{"formula": "Hg2STe", "sg": "R3m", "case": "point defect Bi_Te, on 1 of 7 sublattice sites", "xc": "DFT (PBEsol)", "substitution energy E_sub [eV]": 1.07}
{"formula": "CNTaTi", "sg": "R3m", "case": "point defect Sb_Ta, on 1 of 7 sublattice sites", "xc": "r2SCAN meta-GGA", "substitution energy E_sub [eV]": 6.42}
{"formula": "alpha-quartz germanium dioxide(0001) surface", "sg": "P3221", "case": "film thickness 5.8 Å", "xc": "rigid-ion Morse (force field)", "surface energy [J m-2]": 2.29}
{"formula": "HgTe", "sg": "F-43m", "expt.": "longitudinal speed of sound = 2.76 km/s (298 K), Debye temperature = 141.5 K", "xc": "PBE+D4", "remark": "doubtful", "isotropic aggregate V_P [km/s]": 2.632, "polycrystalline shear wave velocity [km/s]": 1.129, "θ_D from the mean sound velocity [K]": 115.3}